Simulation summary

* Ba5In (P4/mmm), -2.4% biaxial strain in the (100) plane: PBEsol (remark: without LO-TO splitting) highest zone-center phonon frequency 90 cm⁻¹